Simulation summary

Task: estimate the r2SCAN+rVV10 result for polar orthorhombic (Pca21) ZrO2 with Ti on 6.25% of the cation sites ((001) film at 0% biaxial strain, one quasi-random Zr30Ti2O64 cell).
Answer: mean Born effective charge of Ti 5.31 e, mean Born effective charge of Zr 5.40 e and mean Born effective charge of O -2.70 e

Task: estimate the PBEsol on r2SCAN+rVV10 geometries result for anatase-phase TiO2 in which zirconium replaces 1 of the titanium atoms in 8 formula units ((001) thin film, 0% in-plane biaxial strain, P-42m, ideal anatase cell setting with a ≤ b) (remark: not checked against measurements).
Answer: mean Born effective charge of Ti along a 6.49 e, mean Born effective charge of Ti along b 6.49 e, mean Born effective charge of Ti along c 5.56 e, mean Born effective charge of Zr along a 5.91 e, mean Born effective charge of Zr along b 5.91 e and mean Born effective charge of Zr along c 5.82 e

Q: What does r2SCAN+rVV10//rev-vdW-DF2 give for the reaction AlCpCl2* → AlCpCl* + Cl* on Al-terminated θ-CuAl2(001) (remark: this method puts whole depositions too far uphill)?
A: The reaction energy (each species adsorbed separately) is 0.11 eV.

Q: What does ωB97M-V//ωB97X-D3(BJ) give for the dissociative (e,2e) ionization of gas-phase Nb(NH2)5 to NH2⁺ and neutral Nb(NH2)4 (remark: not checked against measurements)?
A: The thermochemical threshold energy at 0 K is 13.80 eV.

Task: estimate the B2GP-PLYP-D3(BJ)//ωB97X-D3(BJ) result for the gas-phase dissociative electron attachment e⁻ + Si(nPr)(OMe) → Si(nPr) + OCH3⁻ (remark: not checked against measurements).
Answer: thermochemical threshold energy at 0 K 3.17 eV

Task: estimate the rev-vdW-DF2 result for Ni_i (intralayer) in free-standing monolayer 1T-PtSe2.
Answer: most stable charge with Fermi level in mid gap 0.00 e

Task: estimate the LAK on r2SCAN geometries result for a Zn atom (bonded to 4 O; 3.46 Å from the defect) at an O vacancy holding one H (charge +1; as H on metal; the missing O was bonded to 1 In, 2 Ga and 1 Zn; nearest metals Ga at 1.7 Å, In at 2.5 Å, Ga at 2.6 Å, Zn at 2.7 Å and Ga at 3.4 Å) in low-density amorphous InGaZnO4 (5.53 g/cm³) (remark: such values missed their lab check; a learned potential made the glass).
Answer: quadrupole coupling C_Q of ⁶⁷Zn 28.3 MHz

Q: What does rev-vdW-DF2 give for a single-atom Cl adsorbate on free-standing penta-PdSe2 monolayer (remark: not checked against measurements)?
A: The binding energy of the free neutral atom to the sheet (positive if bound) is 1.62 eV.

Task: estimate the HSE06 result for H_i-O_i in quartz (silica) (P3221) (energetically preferred configuration in each charge state) (remark: the supercell may bias an open shell's anisotropy; not checked against measurements).
Answer: change in formation energy at a hydrostatic volume change of -1.5% (charge 0) 65 meV, change in formation energy at a hydrostatic volume change of +1.5% (charge 0) -63 meV, change in formation energy at -2% biaxial strain in the (001) plane (charge 0) 205 meV, change in formation energy at +2% biaxial strain in the (001) plane (charge 0) -190 meV, change in formation energy at -1% strain under uniaxial stress along [100] in the most favourable orientation (charge 0) 40 meV and change in formation energy at +1% strain under uniaxial stress along [100] in the most favourable orientation (charge 0) -52 meV

Task: estimate the r2SCAN+rVV10 with HSE06 band edges result for a Cl_As center in ZB indium arsenide (μi = μi(pure element) for every species) (remark: not checked against measurements).
Answer: formation energy with Fermi level in mid gap -0.85 eV and most stable charge with Fermi level in mid gap 2 e

Task: estimate the r2SCAN result for a Zn atom (neighbours O at 1.90, 1.96, 1.97, 2.13 and 2.29 Å; nearest metal Ga at 3.16 Å) in amorphous gallium-zinc oxide (5:1 Ga:Zn) (melt-quench model no. 2, without defects) (remark: not checked against measurements; a learned potential made the glass).
Answer: initial-state Zn 1s binding-energy shift (relative to its element's mean in the defect-free film) -0.45 eV

Q: What does CCSD(T)//ωB97X-D3(BJ) give for the gas-phase dissociation HfI3 → HfI2 + I (remark: not checked against measurements; includes a large, rough spin-orbit shift)?
A: The bond dissociation energy at 0 K is 3.61 eV.